Simulation summary

With r2SCAN+rVV10, we obtain for NaLiHfCl6 [P-31c] a theoretical lowest direct bandgap of 4.61 eV and a theoretical band gap with SOC of 4.53 eV.

With DFT-r2SCAN, we obtain for Nb3Zn2N [P4132] a Nb-4d N(E_F) per eV per Nb atom of 0.33, a Zn-3d N(E_F) per eV per Zn atom of 0.011 and a N-2p N(E_F) per eV per N atom of 0.042.